HSE06 gives Au₂Ag₃ (space group C2/m) (remark: doubtful: the k-mesh, or the interpolation on it, may be too coarse) a density of states within about 0.4 eV of the Fermi level of 0.216 states/eV per atom.